DFT results

* ordered PbSe0.75S0.25 in Pm-3m: WC (remark: doubtful: it includes the strain energy of another functional's geometry) mixing energy relative to PbSe and PbS in the Fm-3m structure 9.501 meV/atom